Compound  System  Theory  Remark  Result
Re_6 cluster adsorbed on Pt(111)  not reacted with the substrate  PBEsol  the same calculation in r2SCAN+rVV10 missed its lab check  energy of the heaped or upright form less the flat-lying form 0.42 eV
a free-standing (101) film of 8 cation layers cut from polar orthorhombic (Pca21) Hf0.5Zr0.5O2  polar axis c, Hf and Zr in alternate planes, with 1 NH3 taken up on each face per 37 Å² cell  one-shot HSE06 on r2SCAN+rVV10 orbitals and geometries  not checked against measurements; includes the effect of the field from its faces' net charge; it may have no barrier to the lower form; only metastable  excess energy per surface area (mean of both faces, relative to the crystal and free NH3 at 0 K) 1.129 J/m²; energy relative to the bulk monoclinic (P21/c) phase and free NH3 at 0 K 390.4 meV per cation
fluorinated ZnO(10-10) in the wurtzite structure, 11.9×10¹⁴ F/cm²  ligand transfer F* + Al(CH3)2(OCH3) → OCH3* + AlF(CH3)2, which hands OCH3 to a top Zn atom (originally bonded to 4 F and 1 O), 1.34 nm² slab cell  rev-vdW-DF2//r2SCAN+rVV10  r2SCAN+rVV10 missed its lab check on barriers; a higher saddle may lie on the way; a lower path may exist; other bonds change too; the surface is metastable, as it has a lower form  reverse barrier (from the adsorbed products) 1.61 eV; overall barrier (largest rise from any state to a later one, desorption included) 1.64 eV
Ge(111) surface with each topmost Ge atom bonded to one H atom  etch step H(g) → H (on the site's own Ge), with the surface's Ge-Ge (the named bond) parted (the first reaction of H• near the Ge-Ge back bond of (*Ge)2GeH2; once the site has reacted with 1 H2), A_cell = 1.25 nm²  r2SCAN+rVV10  this method missed its lab check on barriers; another bond may react more easily; no saddle was found; semilocal DFT tends to lower or remove radicals' barriers  activation barrier (from the start of the path) 0.00 eV